DFT results

With r²SCAN+rVV10, we obtain for (2,4-dimethylpentadienyl)(ethylcyclopentadienyl)ruthenium adsorbed on α-cristobalite SiO2(101) with 4.9 single silanols per nm² (molecular adsorption, coverage 0.61 nm⁻²) (remark: this method missed its lab check) an E_ad (negative values indicate attraction to the surface) of -1.06 eV.

With HSE06-D3//r²SCAN+rVV10, we obtain for pyridine adsorbed on Si(100)-(2×1), with one H on each dimer atom (coverage 0.85 per nm², intact) (remark: not checked against measurements) an E_ad (negative values indicate attraction to the surface) of -0.34 eV.